Crystal, Space group, Case, Functional, Remark, Result, experiment
tetragonal barium peroxide, -, -, r2SCAN+rVV10, -, shear modulus 42 GPa; modulus of elasticity in tension 107 GPa, -
TlW3Te3, P63/m, (32-50) surface, r2SCAN+rVV10, -, surface energy γ 0.32 J/m^2, -
tetragonal NaNi₂CoO₆, No. 141, -, r2SCAN+U+rVV10, -, shear modulus 49 GPa; modulus of elasticity in tension 132 GPa, -
tetragonal barium hexafluorophosphate, No. 113, -, HSE06+D3, -, magnetization M 0.00 μB/atom, -
Zr3Co34Ga33, P4/m, -, r2SCAN, -, calculated band gap Eg 0.00 eV, -
TiWO5, C2/m, (100) surface, r2SCAN+rVV10, -, semilocal IP 9.17 eV; electron affinity (semilocal DFT) 7.12 eV, -
orthorhombic ZrTa₂C₂, No. 71, -, r2SCAN, -, mean atomic volume 13.9 Å³ per atom, -
orthorhombic Hf₂ZrC₃ (103) surface, No. 71, -, r2SCAN, on (103), DFT-r2SCAN reaction barrier for NH₃ dissociation starting from the free molecule and clean surface 0.00 eV, -
orthorhombic ordered Cd₀.₅Zn₀.₅Se₀.₅S₀.₅, No. 17, -, r2SCAN, -, mean atomic volume 23.9 Å³ per atom, -
rhombohedral MgTaN₂, No. 166, -, r2SCAN, -, mean atomic volume 10.3 Å³ per atom, -
monoclinic SiTeS, No. 14, -, r2SCAN+D4, -, bulk modulus K 13 GPa, -
orthorhombic ordered Rb₀.₅Li₀.₅O, No. 62, -, "derived from HSE06, and from the study of self-trapping (r2SCAN, with the carrier's self-interaction removed)", -, calculated band gap Eg less the depth of the STH state 2.00 eV, -
NiRh3Si4, R3, dilute As solute, r2SCAN, -, As solution enthalpy 1.37 eV; enthalpy of solution of As at saturation 1.57 eV; relaxation volume of the As solute 4.5 Å^3; solution enthalpy difference (at saturation minus from the element) 0.20 eV, -
orthorhombic NiIr₂, No. 71, -, r2SCAN, -, bulk modulus K 330 GPa, -
Ti9Zn8N6, P-3, no spin, r2SCAN, -, density ρ 6.20 g/cm3; E_coh per atom 4.66 eV atom⁻¹; DOS at the Fermi level 0.488 per eV per atom, -
triclinic ordered K₁.₂Li₀.₈BaMgH₆, No. 1, -, a fit to the RPA's screening (on r2SCAN's bands), -, range-separation parameter μ 1.20 Å⁻¹, -
Tl2CdO2, R-3m, -, r2SCAN, -, ion-clamped dielectric constant (r²SCAN) 6.78, -
cubic Re₂FeNi₁₂Ir₈B₆ (111) surface, No. 225, -, r2SCAN, "on the ReB3 side of (111), O next to Re, H to Ir and Re", r²SCAN barrier height ΔE‡ for dissociating adsorbed H₂O 0.60 eV; r2SCAN saddle-point energy for H₂O dissociation -0.06 eV, -
trigonal PbMgIn₄Te₄I₄, No. 156, -, r2SCAN+rVV10, -, bulk modulus K 20 GPa, -
trigonal Hf₁₀Ge₆N, No. 162, no spin, r2SCAN, -, mean atomic volume 19.2 Å³ per atom, -
monoclinic lithium metavanadate, No. 14, -, r2SCAN+U, -, density ρ 2.99 g/cm3, "LiVO3 (monoclinic, C2/c): density = 3.0005 g/cm³"
tetragonal BaLa₂₄As₂₃ (213) surface, No. 139, -, r2SCAN+rVV10, perhaps lowered by a distortion, surface energy γ 0.82 J/m^2, -
tetragonal ordered ZrSn₀.₇₅Si₀.₂₅Te, No. 111, -, r2SCAN, -, mean atomic volume 23.7 Å³ per atom, -
orthorhombic Be₂PN₃ (100) surface, No. 36, -, r2SCAN, -, surface energy γ 1.66 J/m^2, -